Simulation summary

- Ti5Si3 in P63/mcm, Bi substituting for Si, 1 in 18: PBEsol density of states within about 0.4 eV of the Fermi level 0.726 states/eV per atom
- Al2 Ca3 Pt7 in C2/m, neutral calcium-site vacancy (V_{Ca}) (20-fold site), 36-atom cell: r2SCAN density of states within about 0.4 eV of the Fermi level 0.425 states/eV per atom
- 5H-CaAlSi in P-6m2: HSE06 density of states within about 0.4 eV of the Fermi level 0.264 states/eV per atom
- Ag3 Al4 Cu1 La2 in C222, substitutional barium impurity at the lanthanum site (Ba_{La}), 1 in 6: AM05 density of states within about 0.4 eV of the Fermi level 0.630 states/eV per atom
- C3 O1 S1 Ti6 in C2: SCAN+rVV10 density of states within about 0.4 eV of the Fermi level 0.423 states/eV per atom
- La2ScPt4Ga3 in P-4m2, neutral Pt vacancy (site 2 of 3), 30-atom cell: BEEF-vdW density of states within about 0.4 eV of the Fermi level 0.711 states/eV per atom
- Ag1 Au2 Ca3 In3 in P31m, neutral gold-site vacancy (V_{Au}), 27-atom cell: r2SCAN+D3(BJ)+SOC density of states within about 0.4 eV of the Fermi level 0.483 states/eV per atom
- Bi2 Fe1 Zr6 in P31m, substitutional antimony impurity at the bismuth site (Sb_{Bi}), 1 in 6: HSE06 (remark: doubtful: the cells may differ in a second way, such as a distortion that only some of them made, so their differences needn't come from the stated change) density of states within about 0.4 eV of the Fermi level 0.552 states/eV per atom
- Al1 Cu1 Hf1 Rh1 in F-43m, substitutional zirconium impurity at the hafnium site (Zr_{Hf}), 1 in 8: r2SCAN density of states within about 0.4 eV of the Fermi level 0.540 states/eV per atom
- Al1 C2 V4 Zn1 in Amm2: optPBE-vdW density of states within about 0.4 eV of the Fermi level 0.607 states/eV per atom
- Ir1 Mg1 Ru1 Sn1 in F-43m, neutral ruthenium-site vacancy (V_{Ru}), 32-atom cell: PBEsol density of states within about 0.4 eV of the Fermi level 0.529 states/eV per atom
- Al3 Co2 in I4/mmm: HISS density of states within about 0.4 eV of the Fermi level 0.211 states/eV per atom, spin polarisation near the Fermi level 6.89 %, largest spin moment on one atom 1.058 μB
- Al2 As2 In3 N3 in Cm, neutral lithium at an interstitial site (Li_{i}), 30-atom cell: PBEsol density of states within about 0.4 eV of the Fermi level 0.122 states/eV per atom
- Ca2AuCu3Ge4 in P-4m2, Pt substituting for Au, 1 in 4: PBEsol density of states within about 0.4 eV of the Fermi level 0.377 states/eV per atom
- ordered W0.25Mo0.75P1.5As0.5 in Cm, substitutional silicon impurity at the phosphorus site (Si_{P}) (site 2 of 6), 1 in 18: r2SCAN density of states within about 0.4 eV of the Fermi level 0.204 states/eV per atom
- In1 Mg1 Pd14 in P4/mmm, neutral indium-on-palladium antisite defect (In_{Pd}) (site 4 of 5), 32-atom cell: LDA (VWN) density of states within about 0.4 eV of the Fermi level 1.117 states/eV per atom
- Fe3 Mn1 Ni2 Pt6 in C2/m: rev-vdW-DF2 (remark: not the ground state) density of states within about 0.4 eV of the Fermi level 1.040 states/eV per atom, spin polarisation near the Fermi level -41.61 %, largest spin moment on one atom 3.457 μB
- N5 Nb2 Ti1 Zr2 in I4mm, substitutional carbon impurity at the nitrogen site (C_{N}) (next to 2 Nb and 4 Zr), 1 in 25: r2SCAN density of states within about 0.4 eV of the Fermi level 0.392 states/eV per atom
- A15 Nb3Sn in Pm-3n: HSEsol density of states within about 0.4 eV of the Fermi level 0.933 states/eV per atom
- Al4 Pt1 Ru3 in Pmmm, substitutional gallium impurity at the aluminum site (Ga_{Al}) (next to 6 Al, 2 Pt and 6 Ru), 1 in 16: r2SCAN density of states within about 0.4 eV of the Fermi level 0.491 states/eV per atom
- Hf1 Si1 W1 in Pnma, substitutional germanium impurity at the silicon site (Ge_{Si}), 1 in 8: HSE06 density of states within about 0.4 eV of the Fermi level 0.306 states/eV per atom
- Ru4Zn2GaGe in P4/mmm, Al substituting for Ge, 1 in 4: MS-B86bl density of states within about 0.4 eV of the Fermi level 1.013 states/eV per atom
- B1 Pt1 Rh2 Y1 in P2/m, substitutional zirconium impurity at the yttrium site (Zr_{Y}), 1 in 6: r2SCAN+SOC density of states within about 0.4 eV of the Fermi level 0.321 states/eV per atom
- Sn5C3Ge2 in P3m1: PBEsol density of states within about 0.4 eV of the Fermi level 0.227 states/eV per atom
- La2 P1 Pd2 Pt6 in Cm, neutral platinum-site vacancy (V_{Pt}) (8-fold site), 33-atom cell: HSEsol density of states within about 0.4 eV of the Fermi level 0.374 states/eV per atom
- Ag11 Cu1 Sb1 Sn3 in Pmm2, substitutional lithium impurity at the silver site (Li_{Ag}) (site 6 of 6), 1 in 22: r2SCAN+SOC density of states within about 0.4 eV of the Fermi level 0.254 states/eV per atom
- Co2AgCu2Al5 in Cm, neutral Cu interstitial, 30-atom cell: HSE06 (remark: doubtful: the average over energy may be far from the value at the Fermi level itself, and can even change the other way) density of states within about 0.4 eV of the Fermi level 0.246 states/eV per atom
- Ta2W5MoN8 in P1, Cl substituting for N (site 8 of 8), 1 in 16: HSEsol (remark: doubtful: the cells may differ in a second way, such as a distortion that only some of them made, so their differences needn't come from the stated change) density of states within about 0.4 eV of the Fermi level 0.261 states/eV per atom
- Au4 La3 Sr1 in P4/mmm, neutral lanthanum-site vacancy (V_{La}) (site 1 of 3), 32-atom cell: AM05 density of states within about 0.4 eV of the Fermi level 0.805 states/eV per atom
- Ba1 Se2 Te1 in P4mm: HSE06 density of states within about 0.4 eV of the Fermi level 0.173 states/eV per atom
- CdO in Fm-3m, neutral Li interstitial, 32-atom cell: rSCAN density of states within about 0.4 eV of the Fermi level 0.035 states/eV per atom
- C1 Ta1 Ti3 in C2/m: optB88-vdW density of states within about 0.4 eV of the Fermi level 0.993 states/eV per atom